Calculated properties

Ca2Co2Cu (Immm) by DFT-HSE06 (remark: doubtful) → cell volume per atom 21.2 Å³/atom
LaHI2 (P63/mmc) by PET-OMat-S+D3(BJ) (machine-learned potential) → Voigt–Reuss–Hill shear modulus 16.83 GPa, Young's modulus E in the Hill approximation 41.55 GPa, elastic tensor component C11 73.68 GPa, elastic tensor component C12 20.90 GPa, elastic tensor component C13 7.49 GPa, elastic tensor component C33 35.43 GPa
W3Mo3Ni2 (P4mm), +3% shear strain between [001] and [110] by MACE-MPA-0 (machine-learned potential) → strain energy Es 3.854 meV per atom, shear stress 2.833 GPa
Pt6InGe (Fmmm) by DFT-PBEsol → cell volume per atom 15.6 Å³/atom
Ca3HfMn2O9 (P-3m1), on the lattice of Sr3HfMn2O9 by PBEsol+U → net spin moment 0.00 μB/atom
Rh4CoNiAl6 (C2/m) by DFT-PBEsol (remark: without LO-TO splitting) → top zone-centre optical mode 375 1/cm
GdPdBi (P42/mmc) by DFT-PBEsol → net spin moment 2.39 μB/atom
SrO (Pm-3m), at 10 GPa by DFT-r2SCAN (remark: doubtful) → harmonic average of the effective mass of holes over crystal directions 0.814 m_0
Si3GeC2 (Cmc21), +1% uniaxial strain along [100], other dimensions held by SCAN+rVV10 → conduction-band effective mass 0.30 m_0
TiTa3Co7Cu (P3m1) by DFT-PBEsol → cell volume per atom 12.2 Å³/atom
W6CoPtNi4 (Amm2) by DFT-HSE06 (remark: doubtful: it includes the strain energy of another functional's geometry) → formation energy per atom 0.19 eV per atom
SnTe3 (P4/nmm), started as P4/nmm by DFT-HSE06 (remark: doubtful: it includes the strain energy of another functional's geometry) → formation energy per atom -0.04 eV per atom
PbRuO3 (P63/mmc), on the lattice of BaRuO3 by DFT-HSE06 → largest single-site spin moment (m_max) 1.644 Bohr magnetons
cubic perovskite RbCdCl3 by DFT-r2SCAN → speed of sound (longitudinal, polycrystalline) 4.008 km s⁻¹, polycrystalline transverse sound velocity 2.114 km s⁻¹, θD from the mean sound velocity 230.6 K
VFe5S8 (Pm), -2.4% biaxial strain in the (001) plane by DFT-PBEsol → cell volume per atom 14.3 Å³/atom
C14H24Pb2 (C2/m) by optB88-vdW → computed direct band gap 4.468 eV
Mg2Ni10As3P (C2), +3% biaxial strain in the (010) plane by DFT-PBEsol → cell volume per atom 13.1 Å³/atom
Ba3OS2 (P-3m1), P3m1 order with 17% unlike pairs by r2SCAN+D3(BJ)-ATM → average high-frequency dielectric constant 4.407, directionally averaged long-wavelength refractive index 2.099
V3HfCN3 (P4/mmm), on the lattice of Ti3HfCN3 by v2-sregTM → computed energy band gap 0.00 eV
La4ZnCd2HgSi4 (C2) by DFT-r2SCAN → cell volume per atom 24.4 Å³/atom
Cs2SnCl2At2 (I4/mmm), at 0.5 GPa by PET-MAD-S 1.6 (machine-learned potential) → cell volume per atom 42.6 Å³/atom
YBiO4 (I41/amd), -0.8% biaxial strain in the (001) plane by DFT-r2SCAN → conduction-band effective mass 0.30 m_0
Rb2FeF5 (P4/mmm), +1.5% uniaxial strain along [001] by DFT-HSE06 → largest single-site spin moment (m_max) 4.317 Bohr magnetons, strain energy Es 1.072 meV per atom, uniaxial stress (tension positive) 1.262 GPa [measured: unstrained Rb2FeF5 (Pnma): ordered moment 3.5 μB (for Fe, extrapolated to 0 K)]
Na2AlH5 (P4/mmm) by SCAN → harmonic average of the effective mass of holes over crystal directions 0.933 m_0